Crystal  Space group  System  Method  Remark  D(E) averaged from about 0.4 eV below to about 0.4 eV above EF [states/eV per atom]
MgRuCoSi  F-43m, cubic  point defect Si_Mg^×, 32-site supercell  HSE06 hybrid DFT  -  0.197
B2 PdCu  Pm-3m  -  r2SCAN-L  -  1.144
gamma titanium aluminide  -  -  BEEF-vdW  -  0.903
Sr2IrAuC  P4/mmm, tetragonal  point defect P_C, substitution level 1/6  r2SCAN+SOC  -  0.334
Ca2Ni3AgSb4  P-4m2  -  DFT-LDA  -  0.478
ScGe3  Cmcm, orthorhombic  point defect Vac_Ge^× (site 3 of 3), 32-site supercell  HSE06 hybrid DFT  -  0.303
Pd3Sb2S2  I213  neutral Pd-on-Sb antisite, 28-atom cell  r2SCAN+SOC  doubtful: the cells may differ in a second way, such as a distortion that only some of them made, so their differences needn't come from the stated change  0.328
HfMoZr4N6  Pm, monoclinic  -  HISS  -  0.236
CuGe  P63/mmc, hexagonal  point defect Vac_Cu^×, 32-site supercell  BEEF-vdW  -  0.329
WTi2Si2C5  R3m  N substituting for C (site 3 of 5), 1 in 20  r2SCAN+SOC  -  0.279
Ag2CuSiS4  I-4, tetragonal  point defect Vac_Ag^× (site 1 of 2), 32-site supercell  r2SCAN meta-GGA  doubtful: the average over energy may be far from the value at the Fermi level itself, and can even change the other way  0.622
ZrAuGe2  C2/m, monoclinic  point defect Au_Ge^× (next to 4 Au and 4 Zr), 32-site supercell  HSEsol  -  0.345